DFT (LDA) predicts that B19 PtV (+3.6% uniaxial strain along [100], other dimensions held) has an average Fermi velocity of 3.123 10⁵ m/s, an energy difference ΔE with respect to the unstrained lattice of 26.08 meV per atom and a uniaxial tensile stress (negative in compression) of 15.91 GPa.
r2SCAN-L gives Cu3Mg (Pm-3m) (remark: doubtful) an average Fermi velocity of 10.40 10⁵ m/s.
DFT-HSE06 predicts that BiTe (bismuth monotelluride) (P6_3/mmc) has an average Fermi velocity of 5.513 10⁵ m/s.
DFT-PBEsol gives GaNi3 (I4/mmm) (-0.75% uniaxial strain along [110]) an average Fermi velocity of 1.857 10⁵ m/s, an energy difference ΔE with respect to the unstrained lattice of 0.405 meV per atom and a uniaxial tensile stress (negative in compression) of -1.209 GPa.
DFT-PBEsol gives SrZnSn (P-6m2) (on the lattice of SrAgSn) (remark: doubtful) an average Fermi velocity of 6.340 10⁵ m/s.
SCAN gives GaMnRh2 (P4/mmm) (remark: doubtful) an average Fermi velocity of 3.395 10⁵ m/s.
DFT-r2SCAN gives InBi (indium monobismuthide) (P4/mmm) (at 4 GPa) (remark: doubtful) an average Fermi velocity of 9.418 10⁵ m/s.
DFT-HSE06 gives TaW2Cu (Fm-3m) (remark: doubtful) an average Fermi velocity of 2.990 10⁵ m/s.
optPBE-vdW gives PtEu (Cmcm) an average Fermi velocity of 0.529 10⁵ m/s, a degree of spin polarisation around EF of 94.77 % and a highest spin magnetic moment among all atomic sites of 6.478 Bohr magnetons.
DFT (LDA) predicts that PdS (P63/mmc) (remark: doubtful) has an average Fermi velocity of 3.625 10⁵ m/s.
r2SCAN+D3(BJ)-ATM gives PtPd2Yb (P4/mmm) (-0.8% biaxial strain in the (001) plane) an average Fermi velocity of 0.722 10⁵ m/s, an energy difference ΔE with respect to the unstrained lattice of 1.411 meV per atom and an avg. in-plane stress (+ = tension) of -1.545 GPa.
DFT-HSE06 gives CsCl-type AlIr (-0.75% uniaxial strain along [001]) (remark: doubtful) an average Fermi velocity of 6.461 10⁵ m/s.
r2SCAN-L gives RhNiHf2 (P4/mmm) (remark: doubtful) an average Fermi velocity of 4.174 10⁵ m/s.
vdW-DF2 gives Nb3In (P4/mmm) (remark: doubtful) an average Fermi velocity of 2.885 10⁵ m/s.
BLYP gives NiCo2W (P4/mmm) (+1.2% uniaxial strain along [001]) an average Fermi velocity of 2.426 10⁵ m/s.
optB88-vdW predicts that TaZnGa2 (P4/mmm) (remark: doubtful) has an average Fermi velocity of 6.057 10⁵ m/s.
DFT-HSE06 predicts that HfN (hafnium(III) nitride) (P6_3/mmc) (remark: doubtful) has an average Fermi velocity of 8.090 10⁵ m/s.
WC gives SnTi3 (Pm-3m) (remark: doubtful) an average Fermi velocity of 1.845 10⁵ m/s.
DFT (LDA) gives Al2MnV (P4/mmm) (+3% biaxial strain in the (001) plane, other dimensions held) (remark: doubtful) an average Fermi velocity of 2.939 10⁵ m/s.
DFT-PBEsol predicts that L12 zirconium trialuminide (remark: doubtful) has an average Fermi velocity of 7.108 10⁵ m/s.
DFT-PBEsol gives CsCl-type iron monosilicide (-1% uniaxial strain along [001]) (remark: doubtful) an average Fermi velocity of 1.668 10⁵ m/s.
WC gives GaHf2C (R3m) an average Fermi velocity of 5.852 10⁵ m/s.
DFT-PBEsol gives SnHf2 (I4/mmm) (+3% biaxial strain in the (001) plane, other dimensions held) an average Fermi velocity of 3.341 10⁵ m/s, an energy difference ΔE with respect to the unstrained lattice of 31.33 meV per atom and an avg. in-plane stress (+ = tension) of 7.358 GPa.
DFT-r2SCAN predicts that B2 MnPd (Pm-3m) (-3% biaxial strain in the (111) plane) (remark: not the ground state; doubtful) has an average Fermi velocity of 5.744 10⁵ m/s.
DFT-r2SCAN gives AlPd3 (Cmmm) (remark: doubtful) an average Fermi velocity of 4.232 10⁵ m/s.
DFT-r2SCAN predicts that Cu3Au-type Pt3V (+2% biaxial strain in the (001) plane) (remark: doubtful) has an average Fermi velocity of 2.880 10⁵ m/s.
SCAN gives LaBi (P4/mmm) (at 1.5 GPa) (remark: doubtful) an average Fermi velocity of 3.830 10⁵ m/s.
vdW-DF-C09 gives alpha-Ta2C (P-3m1) (remark: doubtful) an average Fermi velocity of 4.063 10⁵ m/s.
DFT-PBEsol predicts that AgDySe2 (R-3m) has an average Fermi velocity of 0.601 10⁵ m/s, a degree of spin polarisation around EF of -91.66 % and a highest spin magnetic moment among all atomic sites of 4.732 Bohr magnetons.
DFT-HSE06 predicts that Ga (R-3m) (remark: doubtful) has an average Fermi velocity of 15.07 10⁵ m/s.
MS-B86bl gives MnNi2Li (Fm-3m) an average Fermi velocity of 4.429 10⁵ m/s, a degree of spin polarisation around EF of -4.88 % and a highest spin magnetic moment among all atomic sites of 3.450 Bohr magnetons.
DFT-PBEsol gives DyTlSe2 (R-3m) an average Fermi velocity of 0.553 10⁵ m/s, a degree of spin polarisation around EF of -95.63 % and a highest spin magnetic moment among all atomic sites of 4.772 Bohr magnetons.